compound & symmetry & method & magnetization M [Bohr magnetons per atom] \\
\hline
MgGa$_2$SiAs$_4$ & #17 & r²SCAN+rVV10 & 0.00 \\